First-principles data

DFT (r2SCAN) predicts that perovskite SrBiO3 (remark: without LO-TO splitting) has a top zone-centre optical mode of 559 1/cm.
r²SCAN+U gives BaYMn2O5 (P4/mmm) (remark: has imaginary modes; without LO-TO splitting) a top zone-centre optical mode of 555 1/cm.
r²SCAN+rVV10 predicts that Ba2YAlS5 (Cmc21) (remark: without LO-TO splitting) has a top zone-centre optical mode of 503 1/cm.
r²SCAN+rVV10 gives Ta2PdSe2S4 (C2/m) (remark: without LO-TO splitting) a top zone-centre optical mode of 374 1/cm.